Calculations on the aqueous conversion of [Cu(NH3)(H2O)5]³⁺ (octahedral, triplet) to [Cu(NH3)(H2O)5]³⁺ (octahedral, singlet) with r2SCAN-D4/SMD//B3LYP-D4 with no outer waters (remark: not checked against measurements) yield a standard Gibbs energy change at 25 °C of 55.9 kJ/mol. With TASK on r2SCAN geometries, we obtain for Hg-substituted GaSb (F-43m, 3.12% Hg occupancy on the Ga site, 5.5×10²⁰ cm⁻³) (periodic impurity array (q = 0), undoped r2SCAN+rVV10 latt. params., w/o SOC) (remark: not checked against measurements) a Fermi level below the valence band edge of 0.257 eV and a Fermi level below the conduction band edge of 1.070 eV. With RPBE on rescaled r2SCAN geometries, we obtain for the V_C–S complex in titanium carbide (TiC) [Fm-3m] (S adjacent to 6 Ti, relative to the defect-free crystal and gas-phase S2, pure C as reservoir for the removed C) (remark: not checked against measurements) a solution energy (without zero-point energy) of -0.48 eV and a solution energy (with zero-point energy from r2SCAN) of -0.42 eV. Calculations on a complex of an Y dopant on a Hf site and a H interstitial defect in monoclinic hafnium oxide [P2_1/c] (charge -1, spin 1/2, about C1 symmetry, nucleus: Hf with 7 O at 2.12 to 2.24 Å and 1 H at 2.33 Å, with the most spin) with DD-PBE0 on HSE06 geometries (remark: hardly checked against measurements for such a metal; this charge is never the stable one; the orbital term is left out, and may be large; the isotropic part lacks core polarization) yield an isotropic ¹⁷⁷Hf hyperfine coupling a of -12.4 MHz and an axial ¹⁷⁷Hf hyperfine coupling b (A∥ = a + 2b) of 7.58 MHz. Calculations on a regular Al-O bond near the interface of Al2SiO5 on GaN(0001) (1.1 Å into the amorphous Al2SiO5 from interface 2, the N face, (000-1), of GaN against Al2SiO5, total charge 0, reaction: Al-O + H2 → Al-H + H-O) with HISS (remark: one path at one site in one model; the bonds that change differ from those named; not checked against measurements) yield a forward barrier of 1.36 eV. Calculations on a Ga atom (bonded to 4 O; 3.54 Å from the defect) at an O vacancy with one H 2.1 Å away (charge -1; as H on metal; the missing O was bonded to 1 Ga and 2 Zn; the metals nearest to the vacant site are Zn at 1.4 Å, Ga at 1.6 Å, Zn at 2.8 Å, Zn at 3.4 Å and Zn at 3.6 Å) in amorphous InGaZnO4 with r2SCAN (remark: not checked against measurements; a learned potential made the glass; metals trap two of the electrons, and in HSE06 such forms are almost never as stable as charge +1; without the cell's charged background, about 0.2 eV higher per unit of positive charge; with the core hole its sign may differ) yield an initial-state Ga 1s binding-energy shift (relative to its element's mean in the defect-free film) of -0.32 eV and an initial-state Ga 1s binding-energy shift (relative to the same atom without the defect) of -0.01 eV. With r2SCAN+rVV10, we obtain for octafluorocyclobutane adsorbed on fluorinated rutile TiO2(110), with 5.2 terminal F and 5.2 bridging F per nm² (associative (non-dissociative) adsorption at 0.87 nm⁻²) (remark: the surface is metastable, as it has a lower form) a shortest nonbonded distance from adsorbate F to surface Ti of 3.65 Å. Calculations on the aqueous cleavage of the In-P bond of In(OH)2(H2O)-PH2 (a cluster model of InP) by water (4 further explicit waters, in pure water, hydrolysis) with ωB97M-V/C-PCM//B3LYP-D4 (remark: this method missed its lab check; the metal has fewer neighbors than in many solids, so may react far more easily than its film; the metal may hold too few waters; ωB97M-V's barriers on metals are below measured ones) yield a Gibbs energy barrier at 25 °C (largest rise from the reactants or any minimum reached first) of 109.1 kJ/mol and a log10 of the Eyring rate per bond in s⁻¹ (25 °C, in pure water) of -6.3. Calculations on a Re dopant on an In site in bixbyite indium oxide [Ia-3] (6-fold O-coordinated In site, mean distance 2.19 Å, total magnetic moment 0 μB for q = +4 and 1 μB for q = +3) with DD-r2SCAN yield a transition level above valence band (+4/+3) of 0.98 eV and a transition level below conduction band (+4/+3) of 2.54 eV. With DD-PBE0 on HSE06 geometries, we obtain for a complex of a Sc dopant on an Al site and a N self-interstitial in aluminum nitride (AlN) (charge +2, spin 1/2, about Cs symmetry, nucleus: Al with 4 N at 1.83 to 1.93 Å, 1.93 Å from the atom with the most spin, mean of 2 alike) a quadrupole coupling eQVzz/h of ²⁷Al of 19.2 MHz and a net spin on the atom (in its Voronoi cell) of 0.029 electrons. With ωB97M-V//ωB97X-D3(BJ), we obtain for the homogeneous gas reaction in which MoO2I2 and TiCl4 swap ligands to yield MoO2ClI and TiCl3I (remark: not checked against measurements) a transition-state enthalpy at 298 K (relative to the separated reactants, singlet path, step 2 of 2) of 31.5 kJ/mol. With r2SCAN+rVV10, we obtain for a supported Zn_3 cluster on bare GaN(10-10) (not reacted with the substrate) (remark: this method missed its lab check; the flat form isn't level) an energy of the heaped or upright form less the flat-lying form of 0.50 eV. With RPBE + harmonic transition-state theory on rescaled rev-vdW-DF2 geometries and vibrations, we obtain for inward F transport at the C54-TiSi2(131) surface terminated by both Si and Ti (axes a < b < c, the most weakly bound atom of an adsorbed layer of 5.4 F atoms/nm² (4 per cell), with the others left on the surface, from its most stable site on the surface to that up to 2.15 Å deep) (remark: not checked against measurements; the saddle leads to a state with a displaced host atom) a log10 of the rate constant in s⁻¹ (200 °C) of -15.6, a log10 of the rate constant in s⁻¹ (300 °C) of -10.7 and a log10 of the rate constant in s⁻¹ (400 °C) of -7.3. Calculations on perovskite CaTiO3 with 4 Bi for Ca and 4 Sc for Ti in 8 formula units (one quasi-random cell, stress-free, space group Cc, pseudocubic axes a ≤ b ≤ c) with LDA (remark: not checked against measurements; the perovskite cell's tilts and polarity may come from its cation order; the cell is polar, so this may be a frozen ferroelectric's response; includes local shifts around the defects) yield an ionic polarization from formal charges of 48.3 μC/cm². Calculations on one Nb atom on free-standing pristine monolayer 1T-HfSe2 (where it lands, in a periodic sheet of 48 atoms) with HSE06+rVV10 on r2SCAN+rVV10 geometries yield a highest filled level relative to the vacuum (on the atom's side) of -5.32 eV and a lowest empty level relative to the vacuum (on the atom's side) of -4.66 eV. With PBEsol on r2SCAN geometries, we obtain for diffusion of interstitial Fe in vanadium nitride (VN) [P-6m2] (remark: not checked against measurements) a migration barrier (in all three dimensions) of 2.21 eV and a solution energy at the highest saddle (against bulk Fe) of 9.71 eV.